At the r2SCAN level, BePt2Zr2Si [Pmn21, No. 31] (non-spin-polarized) shows a formation energy of -1.1 eV/atom.